EAM (force field) predicts that CrB-type CuZr (under biaxial strain of -1.5% in the (100) plane) (remark: doubtful: it relaxed to a cell whose proportions differ from the given one's by over 8%) has an E<sub>strain</sub> of 3.941 meV atom⁻¹ and a mean in-plane stress (negative in compression) of -2.190 GPa.